DFT results

[hybrid DFT (HSE06)] (0 0 1)-oriented Sn₂Ag₃Au₄ surface [C2/m], 17.1 Å thin film: vacuum work function = 4.2 eV
[DFT (r2SCAN)] Ga₄InPN₃Sb [Cm]: average nearest-neighbor distance around P (CN = 4) = 2.336 Å, average nearest-neighbor distance around N (CN = 4) = 2.060 Å
[DFT (r2SCAN)] CrSrF₄ [I4/mcm]: largest local magnetic moment (spin contribution) = 3.246 μ_B
[DFT (r2SCAN)] Cd₃SSe₂ [P31m], P_Se (site 2 of 2), 1/12 substitution: substitution energy = 2.5 eV
[HISS] ZrFe4Au [F-43m] (remark: doubtful: the cells may be in different spin or electronic states, so their differences needn't come from the stated change): total magnetic moment per cell = 41.12 μ_B, largest local magnetic moment (spin contribution) = 3.037 μ_B
[mBEEF] Al₃PAs₂ [P6₃mc]: effective mass of electrons = 0.37 m_e
[hybrid DFT (HSE06)] (0 0 1)-oriented In₂Hf surface [I4₁/amd], 6.7 Å thin film: calculated band gap = 0.0 eV
[DFT (r2SCAN)] (1 0 0)-oriented Au₃BaGe surface [I4mm], 7.1 Å thin film: vacuum work function = 3.5 eV
[DFT (r2SCAN)] delta-lithium aluminium oxide, V_O⁰, 40-atom host supercell: mean radial displacement of the defect's first coordination shell (positive outward) = -0.012 Å, maximum host-atom displacement = 0.071 Å
[DFT (r2SCAN)] FeSeS [P213]: V/N = 15 A^3/atom
[DFT-PBEsol] BiZr₂Sc [Cmcm]: bulk modulus = 82 GPa
[HISS] PtSn4-type Sn₄Ir (remark: doubtful): density of states within about 0.2 eV of the Fermi energy = 0.302 states/eV per atom